orthorhombic GeSe, atomically thin sheet, 4 layers thick
functional: rVV10
cleavage energy: 0.49 J/m2

ordered GaTe₀.₅Se₀.₅ [P6₃mc], atomically thin sheet, thickness 1 layer
functional: PET-OMat-S+D3(BJ) (machine-learned potential)
cleavage energy: 0.31 J/m2

ordered GeS₀.₅Se₀.₅ [P2₁/m], atomically thin sheet, 2 layers thick
functional: LDA
cleavage energy: 0.46 J/m2

ZrTaS₂Se₂ [Pm], atomically thin sheet, thickness 1 layer
functional: r2SCAN+D3(BJ)
cleavage energy: 0.41 J/m2

NbWSe₄ [Cm], atomically thin sheet, 2 layers thick
functional: PBE+D3(BJ)
cleavage energy: 0.66 J/m2

PbO [P4/nmm], atomically thin sheet, thickness 1 layer
functional: r2SCAN+rVV10
cleavage energy: 0.36 J/m2

HfSSe [C2/m], atomically thin sheet, thickness 1 layer
functional: PBE+D3(BJ)
cleavage energy: 0.40 J/m2

orthorhombic GeS [Pnma], sheet, 1 layer
functional: rev-vdW-DF2
cleavage energy: 0.49 J/m2

BiSbSe2Te [R3m], sheet, 2 layers
functional: PET-OMat-S+D3(BJ) (machine-learned potential)
cleavage energy: 0.41 J/m2

alpha-SnO [P4/nmm], atomically thin sheet, 3 layers thick
functional: r2SCAN+rVV10
cleavage energy: 0.53 J/m2

β-ZrNBr, atomically thin sheet, 3 layers thick
functional: PBE+D3(BJ)
cleavage energy: 0.31 J/m2

Bi₂Sb₄Se₃Te₆ [C2/m], atomically thin sheet, thickness 1 layer
functional: PET-OMat-S+D3(BJ) (machine-learned potential)
cleavage energy: 0.38 J/m2

Janus SnSSe [P3m1], sheet, 4 layers
functional: PBE+D3(BJ)
cleavage energy: 0.38 J/m2

3R-WS₂ [R3m], atomically thin sheet, 5 layers thick
functional: PBE+D3(BJ)
cleavage energy: 0.58 J/m2

Ga2SeS [P3m1], sheet, 4 layers
functional: r2SCAN+D3(BJ)
cleavage energy: 0.28 J/m2

ordered Sb₂Se₁.₅Te₁.₅ [Pmn2₁], atomically thin sheet, 2 layers thick
functional: PET-MAD-S 1.6+D3(BJ) (machine-learned potential)
cleavage energy: 0.45 J/m2